Simulation summary

- F-decorated O vacancy near the SiO2/Si(001) interface in model 2, 0.8 Å deep in Si, measured from interface 1: HISS (remark: one site in one model; the same calculation in HSE06 missed its lab check) thermodynamic charge-state transition energy (+1/-1) from the top of the silicon valence band 1.02 eV
- beta-silicon nitride (space group P6_3/m, No. 176), Si-on-N antisite defect next to a Hf atom occupying a Si lattice site, charge state +3, at the N site coordinated by 3 Si at 1.73–1.74 Å: r²SCAN (remark: the vacancy's electrons may be shared out unevenly) ⟨q_Bader⟩ over 2 Si atoms at 2.0 Å from the defect centre 2.10 e, ⟨q_Bader⟩ over 4 N atoms at 2.5 Å from the defect centre -2.27 e, QTAIM charge of a single Si atom 2.7 Å away from the defect centre 3.04 e, QTAIM charge of a single Si atom 3.0 Å away from the defect centre 3.06 e, ⟨q_Bader⟩ over 2 N atoms at 3.1 Å from the defect centre -2.31 e, ⟨q_Bader⟩ over 2 N atoms at 3.3 Å from the defect centre -2.29 e
- first intermediate in the aqueous cleavage of the Ge-O bond of Ge(OH)3-OSiH3 (a cluster model of SiGe's oxide) by H3PO4, 4 further explicit waters, etchant at 1 mol/L, associative path; at this point: adduct: B3LYP-D4/C-PCM r(Ge–O_leaving) 1.844 angstrom
- amorphous indium zinc oxide with an atomic In:Zn ratio of 5:1, O atom (neighbours Zn at 1.97 Å (which has 4 O), In at 2.12 Å (6 O), In at 2.21 Å (6 O), In at 2.29 Å (3 O); 3.16 Å from the defect) at an O vacancy (charge 0; the missing O was bonded to 3 In; nearest metals In at 1.6 Å, In at 1.9 Å, In at 2.1 Å, In at 3.6 Å and In at 3.6 Å): r²SCAN ΔSCF (remark: not checked against measurements; a learned potential made the glass) O 1s chemical shift in binding energy, referenced to the average of all O sites in the defect-free film 0.58 eV
- amorphous indium zinc oxide with an atomic In:Zn ratio of 1:5, 14 O atoms (those within 4 Å of the defect) at an O vacancy holding one H (charge -1; as H on metal; the missing O was bonded to 4 Zn; nearest metals Zn at 1.7 Å, Zn at 1.8 Å, Zn at 1.9 Å, Zn at 2.1 Å and Zn at 3.2 Å): r²SCAN (remark: not checked against measurements; a learned potential made the glass; it may ionize in a larger cell; metals trap two of the electrons, and in HSE06 such forms are almost never as stable as charge +1; without the cell's charged background, about 0.2 eV higher per unit of positive charge) average defect-induced change in the initial-state O 1s binding energy of the same atoms -0.11 eV
- clean RuAl(110) surface, ordered monolayer of the carboxylic acid C13H10O2 (R-COOH → RCOO* + ½ H2, R = biphenyl-4-yl), coverage 3.99 molecules nm⁻², 2 per surface cell: rev-vdW-DF2 (remark: this kind of calculation missed its lab check; r2SCAN+rVV10's magnetism here may be an artefact; such changes were mostly too negative) WF shift vs. uncoated substrate -1.37 eV
- silicon (Si), Cr interstitial next to a substitutional Ga dopant, total magnetic moment 4 μB for q = +1 and 5 μB for q = 0: r²SCAN (remark: from an extrapolated curve; such barriers missed their lab check, and real ones can be far lower) classical barrier to electron trapping by the defect in charge state +1, from configuration-coordinate curves 1.86 eV, height of the crossing point above the initial-state minimum in the configuration coordinate diagram, hole capture at q = 0 0.02 eV
- tetragonal (P42/nmc) ZrO2 co-doped with 6.25 at.% Sr and 6.25 at.% Mo (cation basis), fully relaxed Zr28Sr2Mo2O64 supercell, one special quasi-random structure: r²SCAN (remark: the same calculation in r2SCAN+rVV10 missed its lab check) ΔE relative to the polar Pca2_1 phase -29.8 meV per formula unit
- α-cristobalite SiO2(101) with 4.9 single silanols per nm², band of the Si-O stretch of OH bonded to Hf and Si (one mode per cell) at the reacting site after the step O-HfCl3* + HCOOH → O-HfCl2(O2CH)* + HCl (earlier: HfCl4 binds at O-H and loses Cl as HCl), 1.6 nm² cell: rev-vdW-DF2 (remark: the product may have lower forms) ⟨d⟩ of the stretching bonds 1.693 angstrom
- gaseous YCp2(SH), name: bis(cyclopentadienyl)(sulfanyl)yttrium: binary-encounter-Bethe (BEB) theory on G0W0 levels//ωB97X-D3(BJ) (remark: not checked against measurements) total ionisation cross section σ_ion for 70 eV electrons 33.3 Å², total ionisation cross section σ_ion for 100 eV electrons 31.8 Å², total ionisation cross section σ_ion for 200 eV electrons 24.6 Å², total ionisation cross section σ_ion for 500 eV electrons 14.2 Å², total ionisation cross section σ_ion for 1000 eV electrons 8.55 Å²
- α-alumina, Pt atom occupying an Al lattice site, charge -1, spin 1, about C3 symmetry, nucleus: O with 4 Al at 1.81 to 2.01 Å, 4.23 Å from the atom with the most spin, mean of 3 alike: PBEsol on HSE06 geometries (remark: the sign means little, as η is near 1) quadrupolar coupling constant χ of oxygen-17 2.02 MHz
- gas-phase oxidative addition Ir(acac)(cod) + CH4 → IrH(acac)(CH3)(cod), acac: acetylacetonate, cod: 1,5-cyclooctadiene: ωB97X-D3(BJ) (remark: a species has a lower, rearranged form) product C-H distance for the bond that was broken 2.44 angstrom, Mayer bond order (MBO) of the cleaved C–H bond in the product 0.03, length of the new iridium–carbon bond in the reaction product 2.07 angstrom, MBO(Ir–C) for the new bond in the product 0.98, length of the new iridium–hydrogen bond in the reaction product 1.56 angstrom, MBO(Ir–H) for the new bond in the product 0.87
- R3m InGaZnO4 with H substituted for 1% of the O atoms (4.9×10²⁰ cm⁻³), Ga and Zn in different layers, q = 0 dopant with periodic images, nearest neighbors 1 Ga and 3 Zn, r2SCAN lattice of the undoped host, no SOC: TASK on r²SCAN geometries (remark: not checked against measurements) E_F − E_C (rigid-band approximation, undoped host at the same electron concentration) 0.714 eV, rigid-band DOS at E_F of the host at the same n-type carrier concentration 1.2e+21 per eV per cm³
- amorphous gallium zinc oxide with an atomic Ga:Zn ratio of 1:5, Zn atom (bonded to 3 O and 1 H; to 4 O without the defect; 1.71 Å from the defect) (the higher in coupling of 2 such) at an O vacancy holding two H (charge 0; as two H on metals; the missing O was bonded to 1 Ga and 3 Zn; nearest metals Ga at 1.8 Å, Zn at 2.0 Å, Zn at 2.7 Å, Zn at 2.8 Å and Zn at 3.1 Å): HSE06 on r²SCAN geometries (remark: such values missed their lab check; a learned potential made the glass) C_Q(⁶⁷Zn) 10.3 MHz
- fluorinated rutile TiO2(110) after reconstruction, featuring terminal and bridging F, where each of 3.5 O per nm² is replaced by 2 F, A = 1.15 nm² per surface cell: r²SCAN+rVV10 (remark: a rebuilt layer, which a real surface needn't reach; sensitive to the slab's thickness) average net charge from Bader analysis per added F atom coordinated by 2 Ti and located over 0.6 Å lower than at least one of them -0.73 e, mean bonded F–Ti interatomic distance for introduced fluorine (coordinated by 2 Ti, at least one exceeding its height by more than 0.6 Å) 2.014 angstrom
- m-hafnium oxide, Sn atom occupying a Hf lattice site next to a S atom occupying an O lattice site, charge state -2, at the O site coordinated by 3 Hf at 2.04–2.14 Å: r²SCAN (remark: such values missed their lab check) initial-state O 1s core-level binding energy shift relative to the pristine crystal for an atom 3.5 Å from the defect center (higher value of 2 inequivalent site types at that distance) -0.54 eV, initial-state O 1s ΔBE referenced to the defect-free host (1 atom, distance to defect center 3.6 Å, algebraic minimum over 2 nonequivalent sites at that distance) -0.81 eV, initial-state O 1s core-level binding energy shift relative to the pristine crystal for an atom 3.6 Å from the defect center (higher value of 2 inequivalent site types at that distance) -0.52 eV, O 1s XPS binding energy shift from the pristine host (initial-state approximation, one atom 3.8 Å away from the defect center) -0.30 eV, O 1s XPS binding energy shift from the pristine host (initial-state approximation, one atom 3.9 Å away from the defect center) -0.55 eV, O 1s XPS binding energy shift from the pristine host (initial-state approximation, one atom 5.3 Å away from the defect center) -0.53 eV
- NbP (space group I41md), NbAs-type structure, in tension along [001], other stresses relaxed: RPBE (remark: not checked against measurements) ε_eng at peak tensile stress 32.5 %
- Ru(EtCp)2 adsorbed on Ru(10-15) precovered with 1.2 (EtCp) per nm², 1.69 nm² cell: RPBE//rev-vdW-DF2 (remark: the same calculation in rev-vdW-DF2 missed its lab check on clean surfaces; an adsorbate's ring lies on the surface, and has nearly left its metal; an adsorbed state may be short-lived) adsorption energy E_ads (negative = bound) 0.33 eV, change in E_ads with respect to the pristine surface (positive = less strongly bound) 0.04 eV
- copper at the coincidence-lattice interface of molybdenum (110) with the nitrogen-terminated (0001) face of WC-type TaN, 1.05 nm² of interface per solute atom, surface cell ratio 15:14, relative rotation 0.4°, residual TaN strain 1.4% / -0.7%: r²SCAN (remark: not checked against measurements; an idealized interface, with no sites tried inside the TaN; the fracture surfaces are metastable) E_seg^FS, solute from a bulk substitutional site in Mo to the Mo fracture surface (negative = binding) -1.47 eV
- vanadium disilicide (VSi2) (space group P6_222, No. 180), oxygen atoms inserted at random interstitial positions, concentration of 3.2 per 100 lattice sites, magnetic moments initialized parallel, no lattice vibrations, isotropic average: r²SCAN + Kubo-Greenwood on PBEsol geometries (remark: not checked against measurements; the host has few or slow carriers, so it may be off severalfold; the interstitials may not be on their most stable site; another site could change it twofold or more; this functional tends to overestimate metals' moments) spin-up residual resistivity (spin parallel to the initial moments) 330 uOhm cm, ρ_0↓ (↓ = spin antiparallel to the starting moments) 290 uOhm cm
- monoclinic zirconia, Zn atom occupying a Zr lattice site, -2 charge state, 1 × 10²⁰ defects per cm³, excluding phonon scattering by free carriers: HSE06 (partly with r²SCAN force constants) + T-matrix and Boltzmann transport (remark: the same calculation in r2SCAN missed its lab check on dopants that give free carriers; the defect's scattering is probably a little low; the host's anharmonic force constants fit less well than usual) mean phonon-defect scattering rate τ⁻¹ at 3 THz from the force-constant perturbation V_K alone 130 ns⁻¹, mean phonon-defect scattering rate τ⁻¹ at 4 THz from the force-constant perturbation V_K alone 110 ns⁻¹
- amorphous indium zinc oxide with an atomic In:Zn ratio of 1:2, O atom (neighbours Zn at 1.88 Å (which has 4 O), Zn at 2.04 Å (4 O), In at 2.24 Å (6 O), In at 2.30 Å (5 O); 2.37 Å from the defect) at interstitial H (charge -1; as H on metal; nearest metals Zn at 1.6 Å, In at 1.8 Å, Zn at 2.4 Å, Zn at 2.9 Å and Zn at 3.1 Å): HSE06 on r²SCAN geometries (remark: such values missed their lab check; a learned potential made the glass; usually not the lowest form at this charge) ¹⁷O C_Q 3.64 MHz, quadrupolar asymmetry parameter η_Q 0.49
- aqueous conversion of [Sb(H2PO4)2(OH)(H2O)] (seesaw, singlet, ligand bound by 2 phosphoryl O, protonated at phosphoryl O ×4) to [Sb(H2PO4)2(OH)(H2O)2] (square pyramidal, singlet, ligand bound by 2 phosphoryl O, protonated at phosphoryl O ×4), balanced by liquid water; ligand, in any protonation state: phosphate: PBE0-D3(BJ)/SMD//B3LYP-D4 with no outer waters (remark: not checked against measurements) standard Gibbs free energy change at 25 °C -0.3 kJ mol⁻¹
- non-centrosymmetric orthorhombic Pca21 ZrO2 with Se on 6.25% of the anion positions, free of stress, Zr32O60Se4 per cell, easiest unconstrained route found for 180° polarization switching in 32 formula units: r²SCAN (remark: not checked against measurements) ΔE_sw (switching barrier) 28.2 meV per formula unit
- MgF2(110), top Mg atom (originally bonded to 5 F) carrying 1 Me2amd (the surface has 1 F fewer; Me2amd = N,N'-dimethylacetamidinate), 1.58 nm² cell: r²SCAN+rVV10 atomic charge of Mg from Bader analysis 1.78 e, total Bader charge on the ligands -0.82 e, Δz of the Mg atom (positive outward) 0.12 angstrom, shortest magnesium–surface bond length 2.00 angstrom, number of unbroken bonds between the Mg atom and the surface 5
- bulk ZnTe (F-43m) in which Al substitutes for 6.25% of the Zn (N_Al = 1.1×10²¹ cm⁻³), without spin-orbit coupling, r2SCAN+rVV10 cell size and shape kept as before doping, periodically spaced neutral dopants: LAK on r²SCAN geometries (remark: not checked against measurements; the sampled k-points may miss some valleys) Fermi level position with respect to the conduction band edge (E_F − E_c) 0.533 eV
- the aqueous cleavage of the Si-N bond of SiF3-NHCH3 (a cluster model of SiCN) by OH⁻, 3 further explicit waters, etchant at 1 mol/L, an alternative to the lowest path found, associative path: ωB97M-V/SMD//B3LYP-D4 (remark: this method missed its lab check; ωB97M-V's Si-N barriers are far below those from measured etch rates) Gibbs energy of activation at 25 °C taken as the largest increase from the reactants or any preceding minimum 40.5 kJ mol⁻¹
- planar-constrained hexagonal h-AlN with 8.33% of the cations replaced by Ca and 8.33% by Hf, epitaxially strained to the (0001) plane of the wurtzite phase at +1% biaxial strain, single Al40Ca4Hf4N48 SQS: r²SCAN (remark: not checked against measurements) energy referenced to the wurtzite film 304.3 meV per formula unit
- CoCp2 adsorbed on bare Cu2O(111), molecular adsorption, coverage 0.81 nm⁻²: HSE06-D3//r²SCAN+rVV10 (remark: not checked against measurements; partly dissociated, with a bond stretched by over 18%; a dense layer's value rather than a lone molecule's; the surface is metastable, as it has a lower form) adsorption energy (negative if bound) -1.84 eV
- hydroxylated wurtzite ZnO(0001), with 5.6 bridging OH per nm², surface Zn atom (bonded to 5 O; 1.2 Å below the adsorbate-free surface's top heavy atom; one of 2 alike) beside the adsorbed product of the step O-H* + O-InMe2* → (O)2InMe* + CH4 (earlier: InMe3 binds at O-H and loses Me as CH4), coverage 0.92 per nm²: HSE06 ΔSCF on r²SCAN+rVV10 geometries (remark: its lab check passed, but had no case like this; the slab has an unscreened polarization field; the slab's own field lowers the top's lines by roughly 0.2 eV against the substrate's; the product may have lower forms) XPS chemical shift of Zn 2p3/2 from the substrate component -0.10 eV
- amorphous In-Ga-Zn-O (In:Ga:Zn = 5:1:6), O atom (bonded to 2 In and 2 Zn; 3.30 Å from the defect) at interstitial H (charge +1; as a hydroxyl; nearest metals Zn at 2.4 Å, Ga at 2.6 Å, Zn at 2.6 Å, Zn at 2.7 Å and In at 2.8 Å): r²SCAN (remark: not checked against measurements; a learned potential made the glass; without the cell's charged background, about 0.2 eV higher per unit of positive charge; with the core hole its sign may differ) initial-state O 1s core-level shift (CLS) from the mean O binding energy in the defect-free film -0.12 eV, O 1s binding energy shift in the initial-state approximation, relative to the same atom without the defect -0.01 eV
- bilayer of PtSSe (Se-Pt-S from the bottom) on H-MoTe2 sliding from AbA BcA to AbA CaB stacking, registry given bottom first, anions in caps, strained to a shared lattice constant a: rev-vdW-DF2 (remark: not checked against measurements) lattice const. 3.573 angstrom, change in electrostatic potential difference across the slab (vacuum above minus vacuum below) 151.4 mV, switchable P_2D (half the absolute change in vertical dipole per area) 0.670 pC/m